Simulation summary

- Si(100)-p(2×2) (clean, buckled dimers), surface Si atom (bonded to 3 Si, and to O of the adsorbate; 0.7 Å below the adsorbate-free surface's top heavy atom) beside intact adsorbed SOCl2, coverage 0.85 × 10¹⁴ cm⁻²: r2SCAN on r2SCAN+rVV10 geometries (remark: at best metastable, as a reacted form is lower; a bond of the surface opens) initial-state Bader charge of Si (no core hole) 0.71 e, Bader charge on Si in the core-hole state, including the charge of the hole -0.40 e
- bare (10-10)-oriented β-Si3N4 surface, surface Si atom (bonded to 3 N; 0.1 Å below the surface's top heavy atom; one of 3 alike): r2SCAN on r2SCAN+rVV10 geometries initial-state Bader charge of Si (no core hole) 2.98 e, Bader charge on Si in the core-hole state, including the charge of the hole 2.87 e
- sinoite (Si2N2O), carbon atom occupying a nitrogen lattice site (C_N), q = -1: DFT (r2SCAN) average net Bader charge of 3 silicon atoms at a distance of 1.7 Å from the defect centre 3.05 e, average net Bader charge of 2 oxygen atoms at a distance of 2.8 Å from the defect centre -1.65 e, q_Bader(N) for one atom 2.8 Å from the defect center -2.31 e, q_Bader(O) for one atom 2.9 Å from the defect center -1.64 e, average net Bader charge of 5 nitrogen atoms at a distance of 2.9 Å from the defect centre -2.31 e, q_Bader(Si) for one atom 3.1 Å from the defect center 3.12 e
- amorphous SiO2 after drying, with 1.4 free OH/nm² and exposed, strained Si centers, surface Si atom (bonded to 3 O, and to Cl of the adsorbate; 1.5 Å below the adsorbate-free surface's top heavy atom) beside reacted Si(nPr)Cl3 (split into C3H7Cl2Si (on O) and Cl (on Si)), coverage 0.69 × 10¹⁴ cm⁻²: r2SCAN on r2SCAN+rVV10 geometries (remark: one small patch, and a learned potential made the glass; the surface is metastable, as it has a lower form; other products may be lower) initial-state Bader charge of Si (no core hole) 3.17 e, Bader charge on Si in the core-hole state, including the charge of the hole 3.25 e
- hydroxylated α-Al2O3(0001), with 15.3 bridging OH per nm², Si atom (in Cl3Si; bonded to 3 Cl, and to O of the surface) of the adsorbed product of the step O-H* + SiCl4 → O-SiCl3* + HCl, coverage 0.73 per nm²: r2SCAN on r2SCAN+rVV10 geometries (remark: the product may have lower forms) initial-state Bader charge of Si (no core hole) 2.99 e, Bader charge on Si in the core-hole state, including the charge of the hole 2.61 e, adsorbate's uptake of Bader electrons in response to core ionisation (overstates the charge transfer) 0.31
- hydroxylated monoclinic ZrO2 (-111) facet with 4.5 μ-OH groups per nm², Si atom (in Cl3Si; bonded to 3 Cl, and to O of the surface) of the adsorbed product of the step O-H* + SiCl4 → O-SiCl3* + HCl, coverage 0.75 × 10¹⁴ cm⁻²: r2SCAN on r2SCAN+rVV10 geometries (remark: the product may have lower forms) initial-state Bader charge of Si (no core hole) 2.98 e, Bader charge on Si in the core-hole state, including the charge of the hole 2.60 e, adsorbate's uptake of Bader electrons in response to core ionisation (overstates the charge transfer) 0.34
- bare NiSi(010), in the setting Pnma, whose b is the shortest axis, surface Si atom (bonded to 4 Ni and Si, and to F of the adsorbate; 0.1 Å above the adsorbate-free surface's top heavy atom) beside reacted CF3 (split into CF2 (on Si) and F (on Si)), coverage 0.89 per nm²: r2SCAN on r2SCAN+rVV10 geometries (remark: the thin slab distorts; the surface is metastable, as it has a lower form; other products may be lower) initial-state Bader charge of Si (no core hole) 1.20 e, Bader charge on Si in the core-hole state, including the charge of the hole 0.52 e
- bare RuAl(110), Si atom (in Cl2Si; bonded to 2 Cl, and to Ru of the surface) of reacted SiCl4 (split into Cl2Si (on Ru) and 2 × Cl (on Al and Ru)), coverage 1.00 per nm²: r2SCAN on r2SCAN+rVV10 geometries (remark: other products may be lower) initial-state Bader charge of Si (no core hole) 1.66 e, Bader charge on Si in the core-hole state, including the charge of the hole 0.80 e, adsorbate's uptake of Bader electrons in response to core ionisation (overstates the charge transfer) 1.41
- InN in #186, N-site Si at an IDB* on the (10-10) plane, q = -1: DFT (r2SCAN) Bader charge on Si at the site closest to the fault plane -0.70 e, dNN(Si), site closest to fault plane 2.416 Å, Q_Bader(Si), far from the fault -0.59 e, dNN(Si) far from the fault 2.426 Å
- AlN in #186, Si replacing Al at the I1 fault, (0001) plane,, q = +1: DFT (r2SCAN) Bader charge on Si at the site closest to the fault plane 3.14 e, dNN(Si), site closest to fault plane 1.777 Å, Q_Bader(Si), far from the fault 3.15 e, dNN(Si) far from the fault 1.777 Å
- Ir(111)-(2×2) with 0.25 ML of O in fcc sites, Si atom (in H4NSi3; bonded to 2 H and N, and to 2 Ir of the surface) of reacted trisilylamine (split into H4NSi3 (on Ir and O) and 5 × H (on Ir)), coverage 0.98 × 10¹⁴ cm⁻²: r2SCAN on r2SCAN+rVV10 geometries (remark: other products may be lower) initial-state Bader charge of Si (no core hole) 2.41 e, Bader charge on Si in the core-hole state, including the charge of the hole 1.52 e, adsorbate's uptake of Bader electrons in response to core ionisation (overstates the charge transfer) 1.20
- hydroxylated anatase TiO2(001), with 4.7 terminal OH per nm², Si atom (in C5H16NSi, which has no bond to the surface; bonded to 3 C and N) of reacted SiMe3(NMe2) (turned into C5H16NSi (with H from the slab, with no bond to the surface)), coverage 0.78 per nm²: r2SCAN on r2SCAN+rVV10 geometries (remark: the real surface's full reconstruction is left out; other products may be lower) initial-state Bader charge of Si (no core hole) 2.83 e, Bader charge on Si in the core-hole state, including the charge of the hole 2.01 e, adsorbate's uptake of Bader electrons in response to core ionisation (overstates the charge transfer) 0.07